First-principles data

r2SCAN gives ordered W$_{0.75}$Mo$_{0.25}$ (P4/nmm, #129) an atomic volume of 15.8 Å^3/atom. HISS gives BaTiAs2 (P63/mmc) (+2.4% biaxial strain in the (0001) plane) (remark: doubtful) an energy relative to the unstrained structure of 9.415 meV atom⁻¹. As measured, TiB (Pnma) has a Young's modulus of 371 GPa. PBEsol predicts that B27-titanium monoboride has a N(E) within ~0.4 eV of E$_F$ of 0.542 states/eV per atom, a G$_H$ of 199.9 GPa, a VRH Young's modulus of 459.4 GPa, a Poisson's ratio from the Hill-averaged bulk and shear moduli of 0.149, a longitudinal sound speed in the polycrystalline material of 10.17 km s⁻¹ and an aggregate shear-wave velocity V$_S$ of 6.532 km s⁻¹. PET-OMat-S (machine-learned potential) predicts that HfTi$_2$Os$_3$Al$_6$ (Imm2, #44) has a lowest q = 0 optical phonon frequency ν$_{opt}$ (minus sign if imaginary) of 59.42 cm^-1.